Computed values

DFT (r2SCAN) predicts that the Σ21 (4-21)[11-2] symmetric tilt grain boundary in fcc Au has a min. Au-Au interatomic distance, d_min of 2.74 angstrom.